First-principles data

A neutral Sc-on-Mg antisite in MgSc2Ru4Al (P4/mmm) (32-atom cell) was studied in r2SCAN, where its mean outward displacement of first-shell atoms from the defect site equals 0.001 Å and its maximum change in position of a host atom equals 0.034 Å.